Within PET-OMAD-S (machine-learned potential), Sn at the In position in trigonal Sr₂AuIn₆ (space group P-3m1) (1 out of 36) is found to have a ΔE_sub of -0.10 eV. Within WC, triclinic Sc₃In₃Sb₂Te₄ (space group P-1) is found to have a density of states N(E) averaged over approximately EF ± 0.4 eV of 0.317 states/eV per atom. Within DFT-LDA, Ge substituting for P in AgIn3P2Te2 (space group P-4m2) (25% Ge) is found to have a calculated energy gap between occupied and unoccupied states of 0.000 eV. Ga at the Sb position in rhombohedral Sb₂Te₃ (1 out of 14) was studied in PET-OMAD-S+D3(BJ) (machine-learned potential), where its ΔE_sub equals -0.15 eV. Zn at the Ga position in tetragonal AuGa₂ (space group I4/mmm) (-1% (001) epitaxial strain, dopant fraction 1/16) was studied in vdW-DF-C09 (remark: doubtful: it includes the strain energy of another functional's geometry), where its ΔE_sub equals 0.19 eV. The (11-20) facet of trigonal Cd₃ZnS₃Te (space group P3m1) (8.3-Å-thick slab) was studied in r2SCAN+SOC (remark: doubtful: it includes the strain energy of another functional's geometry), where its surface energy σ equals 0.22 J/m2. Bi at the S position in tetragonal SrCuSF (space group P4/nmm) (1 out of 8) was studied in HSE (remark: doubtful), where its net μ_spin per cell equals 1 μB. The (110) facet of L21 TaCo₂Ga (8.3-Å-thick slab) was studied in GGA-PBEsol, where its mean NN distance equals 2.454 angstrom, its geometric slab thickness excluding atomic radii equals 6.475 angstrom and its shortest interatomic distance d_min equals 2.396 angstrom. tetragonal Zr₂Ru₃In (space group P4/mmm) was studied in DFT-LDA, where its density of states N(E) averaged over approximately EF ± 0.4 eV equals 0.446 states/eV per atom. A (100)-oriented slab of InAlO₃ (approximately 10 Å thick, indexed in the unit cell of the ordered structure) was studied in MS-PBEl, where its E_vac − E_CBM equals 4.58 eV. A neutral vacancy on the Al sublattice (site 1 of 2) in alpha′-AlH₃ (72-atom host supercell) was studied in GGA-PBEsol, where its average outward displacement of the defect's nearest neighbors equals -0.351 angstrom and its largest atomic shift in the host crystal equals 1.838 angstrom. Within HSE, a neutral Mg interstitial in Mg3ZnAl3Ge2 (space group P31m) (27-atom cell) is found to have a density of states N(E) averaged over approximately EF ± 0.4 eV of 0.288 states/eV per atom. Within HSE12, the (100) facet of monoclinic Pb₄SnSe₅ (space group C2/m) (6.2-Å-thick slab) is found to have a calculated direct band gap of 1.180 eV. The (11-20) facet of trigonal Cd₂ZnS₂Te (space group P3m1) (10.4-Å-thick slab) was studied in PBEsol+D3(BJ) (remark: doubtful: it includes the strain energy of another functional's geometry), where its surface energy σ equals 0.42 J/m2. Within r²SCAN, the (100) surface of Cs3ReO4 (space group I-42m) (16.8 Å film) is found to have a surface energy σ of 0.32 J/m2. monoclinic ordered ScSi₀.₇₅Ge₀.₂₅ (space group Cm) was studied in rMS-RPBEl (remark: doubtful: it includes the strain energy of another functional's geometry), where its mixing energy relative to ScSi and ScGe in the Cmcm structure equals 5.767 meV per atom.